DFT results

compound  space group  system  measured  method  remark  result
In2GeSiO7  Cm  -  -  MACE-MPA-0 (machine-learned potential)  -  elastic Debye temperature 450.5 K
HfZr3TiN5  R3m  -  -  r²SCAN  -  density of states within about 0.4 eV of the Fermi level 0.332 states/eV per atom
InAlO3  Cc  (010) surface, 9.1 Å film  -  RPBE  doubtful: the cells may differ in a second way, such as a distortion that only some of them made, so their differences needn't come from the stated change  ionization energy 6.5 eV
lanthanum nickel carbide  No. 38  (010) surface, 6.9 Å thin film  -  r²SCAN  doubtful: it includes the strain energy of another functional's geometry  surface energy 1.7 J/m2
Cd8 S7 Se1  No. 65  neutral S vacancy (site 3 of 3), pure-element reservoirs, 32-atom supercell  -  LDA  doubtful: it includes the strain energy of another functional's geometry  defect formation energy 2.4 eV
TaMo4  R-3m  (0001) surface, 9.1 Å film  -  GGA-PBEsol  -  density of states within about 0.2 eV of the Fermi level 0.786 states/eV per atom
Al4 Co2 Ir1 Ni1  No. 123  Fe-for-Ni substitution, sublattice concentration 1/4  -  GGA-PBEsol  doubtful  net spin moment of the cell 1.491 μB
Be4 Cd1 S3 Se2  No. 160  (11-20) surface, 5.4 Å thin film  -  GGA-PBEsol  -  ionization energy 6.1 eV
SnSiO4  Cmmm  (010) surface, 12.9 Å film  -  MS2  -  ionization energy 7.4 eV
O4 Ta1 Ti1  No. 109  (110) surface, 4.8 Å thin film  -  r²SCAN  -  electron affinity 4.1 eV
Pt4GeSi3  Pm  -  -  GGA-PBEsol  -  mean distance from Pt to its 10 nearest neighbours 2.682 Å
fcc cobalt  -  (001) surface, 8.7 Å thin film  -  GGA-PBE  -  density of states within about 0.2 eV of the Fermi level 1.118 states/eV per atom; spin polarisation near the Fermi level -74.22 %; largest spin moment on one atom 1.852 μB
Al12P9Sb2As  Cm  neutral P-on-Al antisite (site 8 of 8), 24-atom cell, from the pure elements  -  GGA-PBE  -  defect formation energy 2.9 eV
Ag4In2SnSb  Pmm2  neutral Ag-on-Sn antisite, 32-atom cell, from the pure elements  -  r²SCAN+rVV10  doubtful: it includes the strain energy of another functional's geometry  defect formation energy -0.1 eV
B4 Mg1 Ti1  No. 71  -  -  r²SCAN  doubtful: it includes the strain energy of another functional's geometry  energy of mixing from MgB2 and TiB2 in the P6/mmm structure 71.03 meV/atom
rhombohedral bismuth  -  (0001) surface, 15.5 Å thin film  Bi (R-3m): work function 4.25 eV (photoelectric)  WC  -  work function 3.9 eV
rock-salt InN  Fm-3m  (001) surface, 13.9 Å film  -  GGA-PBEsol  -  surface energy 0.9 J/m2
Al1 Ga1 In2 Sb4  No. 160  neutral Al vacancy, pure-element reservoirs, 32-atom supercell  -  GGA-PBE  doubtful: it includes the strain energy of another functional's geometry  defect formation energy 1.5 eV
Co2 Fe2 Ni1 Pt1  No. 38  (010) surface, 3.6 Å thin film  -  GGA-PBEsol  -  mean distance to the nearest neighbour 2.411 Å; distance between the film's outermost nuclei 2.280 Å; shortest distance between two atoms 2.378 Å
sodium yttrium fluoride  No. 166  (11-20) surface, 7.7 Å thin film  -  LDA  -  electron affinity 1.6 eV
Ti2Ag  I4/mmm  (001) surface, 18.1 Å film  -  GGA-PBE  -  calculated band gap 0.0 eV
C1 Hf1 N3 Zr3  No. 47  neutral N antisite on the C site, pure-element reservoirs, 32-atom supercell  -  PET-OMAD-S (machine-learned potential)  -  defect formation energy -1.8 eV
M'-type yttrium tantalate  -  (010) surface, 16.3 Å thin film  -  GGA-PBEsol  -  electron affinity 3.5 eV
hexagonal yttrium disilicide  -  -  -  r²SCAN+rVV10  -  density of states within about 0.4 eV of the Fermi level 0.507 states/eV per atom
Ca1 O2 Zn1  No. 166  (11-20) surface, 8.0 Å thin film  -  GGA-PBEsol  -  surface energy 1.3 J/m2
Pb1 S1 Sn1 Te1  No. 160  -  -  GGA-PBE  -  lattice constant a 4.387 Å; lattice constant c 22.09 Å
Co1 Ge1 Ir1 Si1  No. 4  (100) surface, 4.7 Å thin film  -  r²SCAN  -  work function 4.7 eV
Ir3 O8 Ru1  No. 65  neutral O vacancy (site 2 of 3), pure-element reservoirs, 24-atom supercell  -  MACE-MPA-0 (machine-learned potential)  -  defect formation energy 3.8 eV
zinc blende SiGe  -  C-for-Ge substitution, dopant: C, 12.5%  -  LDA  -  calculated gap between filled and empty levels 0.000 eV
Ag3 In1 O2  No. 166  Ni-for-In substitution, sublattice concentration 1/4  -  GGA-PBE  -  substitution energy 0.6 eV
O8 Ta3 W1  No. 12  -  -  MACE-MPA-0 (machine-learned potential)  doubtful: it relaxed to a cell whose proportions differ from the given one's by over 8%  shear modulus (Hill average) 49.94 GPa; Young's modulus (Hill average) 138.5 GPa; highest zone-centre vibration of the computed cell 617.6 cm⁻¹; Poisson's ratio (Hill average) 0.387; longitudinal speed of sound in a polycrystal 5.278 km/s; transverse speed of sound in a polycrystal 2.270 km/s
platinum disulfide  No. 164  2D form, 2-layer-thick film  -  HSE  -  ionization energy 6.0 eV